[AM05] UFe2P2 in P4/nmm, Mn substituting for Fe (4-fold site), 12.5% Mn: total spin magnetic moment of the cell = 0.014 μ_B, largest on-site spin moment = 0.005 μ_B
[r2SCAN-L] ZrY2CaO6 in R3, no. 146, Cd_{Y} defect (site 2 of 2), 1 in 8: total spin magnetic moment of the cell = 1 μ_B, largest on-site spin moment = 0.159 μ_B